Calculated properties

CdZn3S3Se (Pm) (+1.5% (001) biaxial strain, out-of-plane dimension fixed) was studied in DFT (PBEsol), where its static ε_r equals 9.8.